According to MACE-MPA-0 (machine-learned potential), a neutral Ga vacancy (9-fold site) in BaMg6Ga4 (P-6m2) (33-atom cell, from the pure elements) has a formation energy of 1.25 eV. At the HISS level, ordered Hf$_{2}$TiSi$_{0.5}$Ge$_{1.5}$ (Amm2, No. 38) shows an atomic volume of 17.5 Å3/atom. According to LDA, triclinic CuWO$_{4}$ (P-1, No. 2) (remark: not the ground state) has a net spin moment of 0.00 μB/atom. At the MS0 level, Ag replacing Mn in MnGaGe (P4/nmm, No. 129) (substituted fraction x = 1/8) (remark: doubtful) shows a net spin magnetic moment per cell of 22.38 μB. At the PET-OMat-S (machine-learned potential) level, Te replacing Se (site 3 of 4) in Nb$_{2}$WReSe$_{8}$ (Pmm2, No. 25) (substituted fraction x = 1/16) (remark: doubtful: it includes the strain energy of another functional's geometry) shows a substitution energy E$_{sub}$ of 0.46 eV. According to HSE06+SOC, KMnCl3 (P4/mbm) (remark: not the ground state) has a net spin moment of 1.00 μB/atom. At the LDA+SOC level, the (001) facet of CrIr$_{4}$ (I4/m, No. 87) (d$_{slab}$ = 3.8 Å) (remark: doubtful) shows a WF of 5.49 eV. At the r2SCAN+D3(BJ) level, O replacing F (site 1 of 2) in MgMoF$_{6}$ (C2/m, No. 12) (substituted fraction x = 1/24) shows a substitution energy E$_{sub}$ of 0.52 eV. At the vdW-DF3-opt2 level, the (100) surface of Pd2Au3In2 (C2/m) (8.6 Å film) (remark: doubtful) shows a DOS within ~0.2 eV of E$_{F}$ of 0.415 states/eV per atom. At the r²SCAN level, an atomically thin sheet of GaSF (Pnnm, No. 58) (4-layer-thick film) shows an ionization potential (IP) of 8.78 eV. According to MACE-MPA-0 (machine-learned potential), V5InBC (Imm2) has an enthalpy of formation of -0.22 eV atom⁻¹. At the GGA-PBEsol level, Li replacing Pd in YPdZnGe$_{2}$ (I-4m2, No. 119) (substituted fraction x = 1/5) shows a DOS within ~0.4 eV of E$_{F}$ of 0.244 states/eV per atom. According to SevenNet-0 (machine-learned potential), Sr$_{2}$CaCu$_{3}$O$_{6}$ (C2/m, No. 12) has an atomic volume of 13.1 Å3/atom. At the GGA-PBEsol level, Sc$_{2}$AsS (R-3m, No. 166) shows an elastic-constant Debye temperature T$_{D}$ of 474.0 K. At the r²SCAN level, MgTiZn$_{2}$ (Fm-3m, No. 225) shows a calculated energy band gap of 0.00 eV. According to PET-MAD-S 1.6 (machine-learned potential), NbSn$_{2}$S$_{6}$ (C2/m, No. 12) (remark: doubtful: it includes the strain energy of another functional's geometry) has an enthalpy of formation of -0.70 eV atom⁻¹.